DFT results

When a C atom (bonded to 3 H and Al; C-Al 1.95 Å) of intact adsorbed AlMe2Cl on clean anatase TiO2(101) surface (coverage 0.86 per nm²) is calculated with r2SCAN+rVV10, the minimum C–H bond length is 1.09 angstrom, the largest bond length d(C–H) is 1.10 angstrom and the height above the topmost non-hydrogen atom of the adsorbate-free surface is 2.9 angstrom.
When anatase TiO2 (I41/amd) with F on 0.781% of the O sites (4.6×10²⁰ cm⁻³) (periodic array of neutral dopants, at the undoped r2SCAN lattice, no spin-orbit coupling) is calculated with TASK on r2SCAN geometries (remark: not checked against measurements), the penetration of the Fermi level into the conduction band is 0.197 eV.
We ran r2SCAN with semicore states on an O atom (bonded to 2 In and 1 Ga at 1.88 to 2.19 Å) in amorphous indium gallium oxide with an atomic In:Ga ratio of 1:2 (defect-free, quenched sample 7) (remark: such values missed their lab check; a learned potential made the glass) and found that its C_Q(¹⁷O) is 4.35 MHz.
We ran PBE0-D3(BJ) on r2SCAN+rVV10 geometries on the reaction In-O + HCl → In-Cl + H-O of one molecule with one In-O bond in amorphous InGaZnO4 (at one 2.09 Å bond picked as typical, with the attacked In bonded to 5 O, and the leaving O to 1 Ga, 1 Zn and 1 In at angles of 102° and 137° to the bond) (remark: the same calculation in r2SCAN+rVV10 missed its lab check on reaction energies; a learned potential made the glass; other bonds change too; the search is unsure in glasses with a metal; the molecule falls apart with no barrier; the attacked bond doesn't fully break) and found that its reaction energy relative to the gas-phase molecule and the pristine glass (negative = exothermic) is 0.78 eV.
We ran B3LYP-D4/C-PCM on NH3-assisted hydrolysis of the Si–N bond in the silicon nitride cluster model Si(NHSiH3)(OH)2-NHSiH3 in aqueous solution (3 further explicit waters, etchant at 1 mol/L, associative path) (remark: this method missed its lab check; ωB97M-V's Si-N barriers are far below those from measured etch rates) and found that its ΔG at 25 °C from the lower to the upper of the two points defining the ωB97M-V barrier is 79.0 kJ/mol.
We ran harmonic transition-state theory on r2SCAN+rVV10//rev-vdW-DF2 on the elementary step SiCl2* → SiCl* + Cl* on CoSi(100) (Co/Si termination, O precoverage 10.2 nm⁻²) (1.17 nm² cell) (remark: the same calculation in rev-vdW-DF2 missed its lab check on clean surfaces' barriers; the saddle has no imaginary mode on a rigid slab; the surface itself rearranges; the energy of spin polarization is rev-vdW-DF2's; counts from the reactant's rearranged layer; may include a further rebuilding of the surface; any barrier to entering the layer is left out; the slab's lower magnetic state isn't used) and found that its common logarithm of the reaction probability per surface collision from the gas phase at 300 °C, layer blocking not included is 0.0.
When Al_La-V_O in A-La2O3 (charge -1, spin 1/2, on the O site with 4 La at a mean 2.39 Å, about Cs symmetry, nucleus: La with 6 O at 2.35 to 2.86 Å, 3.83 Å from the atom with the most spin) is calculated with PBEsol on HSE06 geometries, the Voronoi atomic spin population ρ is 0.129 electrons.
We ran HSE06 on r2SCAN geometries on an O atom (bonded to 1 In and 2 Ga; 3.52 Å from the defect) at an O vacancy holding one H (charge +1; as H on metal; the missing O was bonded to 1 In and 2 Ga; nearest metals Ga at 1.7 Å, In at 2.1 Å, Ga at 2.3 Å, Ga at 3.2 Å and Ga at 3.4 Å) in amorphous indium gallium oxide with an atomic In:Ga ratio of 1:5 (remark: such values missed their lab check; a learned potential made the glass) and found that its C_Q(¹⁷O) is 5.82 MHz.
When an O atom (neighbours Ga at 1.89 Å (which has 4 O), Zn at 2.00 Å (4 O), In at 2.15 Å (5 O), Zn at 2.16 Å (3 O); 2.4 Å from the defect) at an O vacancy (charge 0; the missing O was bonded to 1 Ga and 3 Zn; nearest metals Zn at 1.5 Å, Ga at 2.2 Å, Zn at 2.4 Å, Zn at 2.6 Å and Ga at 3.1 Å) in amorphous multicomponent oxide with In, Ga and Zn cations in a mole ratio of 1:3:6 (1 eV broadening, energy scale calibrated to ZnO's measured peak) is calculated with LAK with a full core hole on r2SCAN geometries (remark: not checked against measurements; a learned potential made the glass; it may ionize in a larger cell), the O K-edge σ_abs at peak 1 of 2 is 1.08 Mb and the O K-edge XANES peak height (absolute cross section, 2nd of 2 peaks) is 0.48 Mb.
We ran r2SCAN on HSE06 geometries on B_C-F_i in 4H-SiC (4H polytype, charge -1, spin 1/2, on the quasi-cubic site of C, about Cs symmetry, nucleus: Si with 3 C at 1.88 to 1.90 Å and 1 B at 1.91 Å, 1.91 Å from the atom with the most spin) (remark: this charge is never the stable one; the isotropic part lacks core polarization) and found that its isotropic part of the ²⁹Si hyperfine tensor is -24.4 MHz and its ²⁹Si anisotropic HFCC A_aniso (A∥ = A_iso + 2A_aniso) is -9.86 MHz.
We ran r2SCAN+rVV10 on a rearranged form of bare monoclinic ZrO2(001), after adsorbing 5.6 HBr per nm² (1.07 nm² cell) (remark: a rebuilt layer, which a real surface needn't reach) and found that its surface-modification-induced change in vacuum level relative to the electrostatic potential at the slab center is 0.34 eV.
We ran r2SCAN on r2SCAN+rVV10 geometries on a Si atom (in Cl5Si2; bonded to 3 Cl and Si) of the adsorbed product of the step O-H* + Si2Cl6 → O-Si(SiCl3)Cl2* + HCl (SiCl3 = trichlorosilyl) on hydroxylated SnO2(110) surface of rutile carrying 4.7 terminal plus 4.7 bridging OH per nm² (coverage 0.78 per nm²) (remark: the product may have lower forms) and found that its Bader effective charge of silicon in the ground state is 2.05 e, its Bader atomic charge q(Si) in the core-hole final state, hole charge counted is 1.36 e and its gain in QTAIM electron population of the adsorbate due to the core hole (exaggerates the charge transfer) is 0.10.